{"compound": "cleavage of the Ge(GeH₃)Cl₂–Cl bond in gas-phase Ge(GeH₃)Cl₃", "method": "B2GP-PLYP-D3(BJ)//ωB97X-D3(BJ)", "remark": "not checked against measurements", "bond cleavage energy at 0 K [eV]": 3.84}
{"compound": "the gas-phase dissociation Ga(MeCp)Me → Ga(MeCp) + CH3", "method": "r²SCAN-D4//ωB97X-D3(BJ)", "remark": "not checked against measurements", "bond cleavage energy at 0 K [eV]": 0.30}
{"compound": "gas-phase dissociation GeMe3(StBu) → GeMe3 + StBu", "method": "PBE0-D3(BJ)//ωB97X-D3(BJ)", "remark": "not checked against measurements", "bond cleavage energy at 0 K [eV]": 3.33}
{"compound": "gas-phase dissociation TiCpF2 → TiF2 + Cp", "method": "r²SCAN-D4//ωB97X-D3(BJ)", "remark": "not checked against measurements", "bond cleavage energy at 0 K [eV]": 4.11}
{"compound": "the gas-phase dissociation GeI4 → GeI3 + I", "method": "CCSD(T)//ωB97X-D3(BJ)", "remark": "not checked against measurements", "bond cleavage energy at 0 K [eV]": 2.26}
{"compound": "cleavage of the AsCl₂–Br bond in gas-phase AsCl₂Br", "method": "B2GP-PLYP-D3(BJ)//ωB97X-D3(BJ)", "remark": "not checked against measurements", "bond cleavage energy at 0 K [eV]": 2.56}
{"compound": "reaction Al(O₂CH)₂(g) → Al(O₂CH)(g) + O₂CH(g)", "method": "ωB97M-V//ωB97X-D3(BJ)", "remark": "not checked against measurements", "bond cleavage energy at 0 K [eV]": 3.71}
{"compound": "reaction Nb(OH)₂(g) → Nb(OH)(g) + OH(g)", "method": "r²SCAN-D4//ωB97X-D3(BJ)", "remark": "not checked against measurements", "bond cleavage energy at 0 K [eV]": 5.38}
{"compound": "the gas-phase dissociation SnH3(vinyl) → SnH3 + C2H3", "method": "PBE0-D3(BJ)//ωB97X-D3(BJ)", "remark": "not checked against measurements", "bond cleavage energy at 0 K [eV]": 3.12}
{"compound": "cleavage of the ReCl–Cl bond in gas-phase ReCl₂", "method": "ωB97M-V//ωB97X-D3(BJ)", "remark": "not checked against measurements; includes a large, rough spin-orbit shift; a ground state's spin is unsure", "bond cleavage energy at 0 K [eV]": 4.25}
{"compound": "gas-phase dissociation TiCl2(OtBu) → TiCl(OtBu) + Cl", "method": "PBE0-D3(BJ)//ωB97X-D3(BJ)", "remark": "not checked against measurements", "bond cleavage energy at 0 K [eV]": 4.74}
{"compound": "the gas-phase dissociation BF2I → BF2 + I", "method": "B2GP-PLYP-D3(BJ)//ωB97X-D3(BJ)", "remark": "not checked against measurements", "bond cleavage energy at 0 K [eV]": 3.45}
{"compound": "reaction AlF(OH)(g) → AlF(g) + OH(g)", "method": "r²SCAN-D4//ωB97X-D3(BJ)", "remark": "not checked against measurements", "bond cleavage energy at 0 K [eV]": 3.52}
{"compound": "gas-phase dissociation BCl3(NHMe2) → BCl2(NHMe2) + Cl", "method": "ωB97M-V//ωB97X-D3(BJ)", "remark": "not checked against measurements", "bond cleavage energy at 0 K [eV]": 5.09}
{"compound": "the gas-phase dissociation Si(NEtMe)(OMe)3 → Si(NEtMe)(OMe)2 + OCH3", "method": "PBE0-D3(BJ)//ωB97X-D3(BJ)", "remark": "not checked against measurements", "bond cleavage energy at 0 K [eV]": 4.95}
{"compound": "reaction Ta(SH)₄(g) → Ta(SH)₃(g) + SH(g)", "method": "CCSD(T)//ωB97X-D3(BJ)", "remark": "not checked against measurements; a ground state's spin is unsure", "bond cleavage energy at 0 K [eV]": 3.62}
{"compound": "the gas-phase dissociation Ge(OH)(OtBu) → Ge(OH) + OtBu", "method": "ωB97M-V//ωB97X-D3(BJ)", "remark": "not checked against measurements", "bond cleavage energy at 0 K [eV]": 4.01}
{"compound": "gas-phase dissociation Hf(OMe)2 → Hf(OMe) + OCH3", "method": "r²SCAN-D4//ωB97X-D3(BJ)", "remark": "not checked against measurements", "bond cleavage energy at 0 K [eV]": 4.82}
{"compound": "the gas-phase dissociation Zr(SMe)4 → Zr(SMe)3 + SMe", "method": "PBE0-D3(BJ)//ωB97X-D3(BJ)", "remark": "not checked against measurements", "bond cleavage energy at 0 K [eV]": 3.62}
{"compound": "the gas-phase dissociation SbO(OH) → SbO + OH", "method": "B2GP-PLYP-D3(BJ)//ωB97X-D3(BJ)", "remark": "not checked against measurements", "bond cleavage energy at 0 K [eV]": 3.62}
{"compound": "gas-phase dissociation YCl3(SMe2) → YCl3 + Me2S", "method": "ωB97M-V//ωB97X-D3(BJ)", "remark": "not checked against measurements", "bond cleavage energy at 0 K [eV]": 1.26}
{"compound": "gas-phase dissociation GeHMe2 → GeHMe + CH3", "method": "ωB97M-V//ωB97X-D3(BJ)", "remark": "not checked against measurements", "bond cleavage energy at 0 K [eV]": 2.07}
{"compound": "the gas-phase dissociation HfCl2 → HfCl + Cl", "method": "r²SCAN-D4//ωB97X-D3(BJ)", "remark": "not checked against measurements", "bond cleavage energy at 0 K [eV]": 5.40}
{"compound": "the gas-phase dissociation ZrCp(OH)3 → Zr(OH)3 + Cp", "method": "r²SCAN-D4//ωB97X-D3(BJ)", "remark": "not checked against measurements", "bond cleavage energy at 0 K [eV]": 3.78}
{"compound": "the gas-phase dissociation SiHEt → SiEt + H", "method": "r²SCAN-D4//ωB97X-D3(BJ)", "remark": "not checked against measurements", "bond cleavage energy at 0 K [eV]": 3.12}
{"compound": "gas-phase dissociation MgH(NHMe) → Mg(NHMe) + H", "method": "ωB97M-V//ωB97X-D3(BJ)", "remark": "not checked against measurements", "bond cleavage energy at 0 K [eV]": 3.09}
{"compound": "the gas-phase dissociation SnMe3I → SnMe3 + I", "method": "PBE0-D3(BJ)//ωB97X-D3(BJ)", "remark": "not checked against measurements", "bond cleavage energy at 0 K [eV]": 3.08}
{"compound": "gas-phase dissociation Zr(NHMe)(OMe)3 → Zr(NHMe)(OMe)2 + OCH3", "method": "r²SCAN-D4//ωB97X-D3(BJ)", "remark": "not checked against measurements", "bond cleavage energy at 0 K [eV]": 4.59}
{"compound": "reaction ZnH(SH)(g) → ZnH(g) + SH(g)", "method": "r²SCAN-D4//ωB97X-D3(BJ)", "remark": "not checked against measurements", "bond cleavage energy at 0 K [eV]": 3.60}
{"compound": "gas-phase dissociation BCl2(dmae) → BCl(dmae) + Cl", "system": "dmae: 2-dimethylaminoethoxo", "method": "r²SCAN-D4//ωB97X-D3(BJ)", "remark": "not checked against measurements", "bond cleavage energy at 0 K [eV]": 4.97}
{"compound": "cleavage of the ReH–H bond in gas-phase ReH₂", "method": "B2GP-PLYP-D3(BJ)//ωB97X-D3(BJ)", "remark": "not checked against measurements; a ground state's spin is unsure", "bond cleavage energy at 0 K [eV]": 2.46}
{"compound": "gas-phase dissociation Zr(MeCp)2 → Zr(MeCp) + MeCp", "method": "ωB97M-V//ωB97X-D3(BJ)", "remark": "not checked against measurements; a ground state's spin is unsure", "bond cleavage energy at 0 K [eV]": 4.88}